Computed values

* gas-phase reaction ZrEt → Zr + Et: PBE0-D3(BJ) (remark: a ground state's spin is unsure) reactant Zr-C distance to the leaving group 2.142 Å, total Wiberg-Mayer bond order to the leaving ligand 1.01, relaxed force constant of the bond that breaks 143 N/m, q$_{Bader}$(leaving ligand) in the reactant -0.51 e, vertical bond dissociation energy, electronic energy only 276 kJ/mol